DFT results

DFT (PBEsol) run on LiTiPdTl in F-43m finished: harmonic mean of the directional hole effective masses = 0.961 m0, VRH shear modulus G = 46.14 GPa, Young's modulus (Voigt–Reuss–Hill average) = 122.1 GPa, C11 = 143.6 GPa, C12 = 100.5 GPa
MGGAC run on NaBO2 in Cc (remark: doubtful) finished: harmonic mean of the directional hole effective masses = 2.924 m0
r2SCAN meta-GGA run on ordered Mg0.5Hg0.25Zn0.25Te in P-4m2 finished: harmonic mean of the directional hole effective masses = 0.304 m0
WC run on TlHCl2 in R-3m finished: harmonic mean of the directional hole effective masses = 2.717 m0
DFT-LDA run on MgZn2S3 in P3m1 finished: harmonic mean of the directional hole effective masses = 0.426 m0
rVV10 run on C2INO in P-1 (remark: doubtful) finished: harmonic mean of the directional hole effective masses = 2.044 m0
r2SCAN meta-GGA run on ordered CdSiP1.5As0.5 in C2 finished: harmonic mean of the directional hole effective masses = 0.259 m0, maximum zone-centre phonon frequency ω_max of the modelled cell = 475.0 cm^-1
HSE06 hybrid DFT run on InGa2BAs3P in Cm finished: harmonic mean of the directional hole effective masses = 0.153 m0, alloy formation enthalpy from the Cm parent compounds InGa2BAs4 and InGa2BP4 = 9.923 meV per atom
DFT (PBEsol) run on Pb2Mg2S3Se in Pmm2 finished: harmonic mean of the directional hole effective masses = 0.523 m0
DFT (PBEsol) run on MgSc2SiO6 in I4/m (remark: doubtful) finished: harmonic mean of the directional hole effective masses = 5.946 m0
r²SCAN+D4 run on Cd3SeSTe in C222_1 finished: harmonic mean of the directional hole effective masses = 0.258 m0, alloy formation enthalpy from the I-4m2 parent compounds Cd3Se2Te and Cd3S2Te = 0.409 meV per atom
r²SCAN+D3(BJ)-ATM run on SrAlSiO4F in C2/c (remark: doubtful) finished: harmonic mean of the directional hole effective masses = 2.027 m0
v2-sregTM run on KCdP in P-6m2 finished: harmonic mean of the directional hole effective masses = 0.214 m0
r2SCAN meta-GGA run on CaS3 in Aea2 finished: harmonic mean of the directional hole effective masses = 0.692 m0, maximum zone-centre phonon frequency ω_max of the modelled cell = 493.9 cm^-1
DFT-LDA run on GaPS2Se2 in C2 finished: harmonic mean of the directional hole effective masses = 0.533 m0, VRH shear modulus G = 18.17 GPa, Young's modulus (Voigt–Reuss–Hill average) = 45.07 GPa, VRH Poisson's ratio = 0.240, polycrystalline longitudinal sound velocity = 3.669 km s⁻¹
SCAN run on SnSi5 in P3m1 (remark: doubtful: the gap is so narrow that the bands may be inverted) finished: harmonic mean of the directional hole effective masses = 0.197 m0
r²SCAN+D3(BJ)-ATM run on Ba2CaZn3O3S3 in R3 finished: harmonic mean of the directional hole effective masses = 0.535 m0, maximum zone-centre phonon frequency ω_max of the modelled cell = 550.1 cm^-1, alloy formation enthalpy from the P3m1 parent compounds BaZnOS and CaZnOS = -5.347 meV per atom
r2SCAN meta-GGA run on KCP in Cc (remark: doubtful) finished: harmonic mean of the directional hole effective masses = 4.876 m0
r2SCAN meta-GGA run on Zn4Hf3SnO12 in P-1 (remark: doubtful) finished: harmonic mean of the directional hole effective masses = 1.029 m0
r2SCAN meta-GGA run on Al4InNAs4 in Imm2 finished: harmonic mean of the directional hole effective masses = 0.366 m0, maximum zone-centre phonon frequency ω_max of the modelled cell = 713.8 cm^-1, alloy formation enthalpy from the Imm2 parent compounds In5NAs4 and Al5NAs4 = -23.68 meV per atom
r2SCAN meta-GGA run on Ba3SiSeS3O in R3m (remark: doubtful: two programs disagree under PBEsol) finished: harmonic mean of the directional hole effective masses = 1.019 m0
HISS run on Cd3Al3Sb3S2O in Cm (remark: doubtful: the gap is so narrow that the bands may be inverted) finished: harmonic mean of the directional hole effective masses = 0.225 m0
DFT (PBEsol) run on Ga4AlBP6 in P3m1 finished: harmonic mean of the directional hole effective masses = 0.244 m0, VRH shear modulus G = 54.58 GPa, Young's modulus (Voigt–Reuss–Hill average) = 136.7 GPa, C11 = 165.5 GPa, C12 = 55.47 GPa
r²SCAN+D4 run on SrAl2S2Se2 in Cccm finished: harmonic mean of the directional hole effective masses = 0.777 m0